First-principles data

La2O5Re (I4/m, no. 87) by DFT-r2SCAN → enthalpy of formation -3.1 eV/atom
Sc5Si2Te (I4/mcm) by r2SCAN+rVV10 → magnetic moment 0.4 μB/atom
Zr2ReIn (P4/mmm) by DFT-r2SCAN → enthalpy of formation -0.4 eV/atom
Y15Ag16BiSe32 (P1) by DFT-HSE06 → enthalpy of formation -1.4 eV/atom
GeHfV (112) surface (I4/mmm, no. 139) by DFT-PBEsol → E_vac − EF 4.4 eV
MgCd3S4 (P-43m) by r2SCAN+rVV10 → average volume per atom 24 Å³ per atom
Fe3Ir2 (C2/m, no. 12), dilute Re solute by DFT-r2SCAN → solution energy of Re 0.19 eV, ΔH_sol(Re) at saturation 0.55 eV, V(cell with one Re solute) − V(pristine cell) 2.9 Å^3
NiPdSi2 (P2_1/m, no. 11), dilute Al solute by DFT-r2SCAN → solution energy of Al -0.53 eV, ΔH_sol(Al) at saturation 0.34 eV, V(cell with one Al solute) − V(pristine cell) 1.2 Å^3
Hg24Zn7RhSe32 (I-42m) by r2SCAN+rVV10 → shear modulus μ 15 GPa, elastic modulus 42 GPa
BaO6SrZr2 (P4/mmm, no. 123) by an optimally tuned hybrid (PBE-based, with a spin-orbit correction) → offset of the lowest direct gap above the band gap, calculated with the optimally tuned hybrid 0.30 eV
Cu2S3Si (100) surface (Cmc2_1, no. 36) by r2SCAN+rVV10 → surface energy σ 0.4 J/m2
Mn2O3 (Pbca) by r2SCAN+U → crystal density 4.94 g/cm^3, energy above the convex hull of competing phases -12 meV per atom; vs experiment: density 4.89 g/cm³ (α, 298 K)
alpha-SrSiO3 (C2/c) by DFT-HSE06 → ν of the strongest IR band at the HSE06 level 1053 cm⁻¹, HSE06 integrated intensity of the strongest infrared band 793 km/mol per formula unit, HSE06 total integrated infrared absorption intensity per unit volume 39.91 km/mol per Å³, HSE06 IR intensity ratio I_max/ΣI 27 %, HSE06 maximum zone-center phonon frequency without the non-analytical term correction 1156 cm⁻¹
As2BaNi2O8 (R-3, no. 148) by r2SCAN+U+rVV10 → magnetic moment 0.0 μB/atom
ScZr (P-6m2) by DFT-PBEsol → bulk modulus K 79 GPa
Cd3Cl3P (P-3m1, no. 164) by DFT-HSE06 → calculated Eg 2.9 eV; vs experiment: Cd3Cl3P (phase not stated): optical gap 2.7 eV (UV-visible absorption)
MnRh6Zn5 (Cmmm, no. 65) by DFT-r2SCAN → shear modulus μ 84 GPa, elastic modulus 221 GPa
Ga2Se2Te (Cc, no. 9) by the study of doping limits (r2SCAN, against HSE06's band edges) → EF − EV at the p-type doping limit -0.30 eV, upper limit of the Fermi level under n-type doping, measured down from the CBM 0.09 eV, larger of the doping-limit offsets EC − E_lim(n) and E_lim(p) − EV 0.09 eV
CN3Zr4 (R-3m, no. 166), compare: mixture by RPBE → RPBE equilibrium volume 12.57 Å³ per atom, RPBE formation energy -1.389 eV/atom
C4Hf5N (Immm, no. 71) by DFT-r2SCAN → enthalpy of formation -1.3 eV/atom
CuPt-ordered GaAlAs2 (R3m) by DD-RSH-CAM with spin-orbit coupling → calculated Eg 1.8 eV
GeO4PbSr (P2_12_12_1, no. 19) by DFT-r2SCAN → magnetic moment 0.0 μB/atom
ScV2Al20 (Fd-3m) by DFT-r2SCAN → rms group velocity of electrons at the Fermi energy 3.71 10⁵ m/s, a-axis plasma frequency 2.61 eV, ħω_p,b 2.61 eV, ħω_p,c 2.61 eV
LiPt7 (Fm-3m, no. 225) by DFT-PBEsol → shear modulus μ 93 GPa, elastic modulus 249 GPa
In2O7V2 (110) surface (C2/m, no. 12) by DFT-r2SCAN → surface energy σ 0.9 J/m2
Ge4Th2Zr3 (Pnma, no. 62), face: (1 0 1) by DFT-r2SCAN → E_surf of the energetically most favourable (101) termination 1.54 J/m2
HgBeSe2 (Pna21) by r2SCAN+rVV10 → degree of flatness of the equilibrium particle shape 1.01, average surface energy of the equilibrium crystal shape 0.468 J/m2, formation energy of a 5 nm nanoparticle -0.480 eV/atom
B12O54RhS11 (P1, no. 1) by r2SCAN+rVV10 (remark: the magnetic order is undecided) → magnetic moment 0.0 μB/atom
Ti5Ge4 (P21/c), no spin by DFT-r2SCAN → crystal density 6.11 g/cm^3, crystal binding energy relative to isolated atoms 5.06 eV/atom, DOS at the Fermi level 0.674 per eV per atom
InNZr2 MAX phase (0001) surface by the study of adsorption in HSE06+D4 (starting from r2SCAN's structures) → H* adsorption energy ΔE_ads (hybrid DFT, HSE06+D4) -1.71 eV
CsNa6Au2 (P4/mmm) by r2SCAN+rVV10 → shear modulus μ 7 GPa, elastic modulus 17 GPa
Ta2Cr (P42/mnm) by r2SCAN+rVV10 → largest atomic magnetic moment 1.98 μ_B, μ0M 0.05 T, magnitude of the spin polarization at the Fermi level 8 %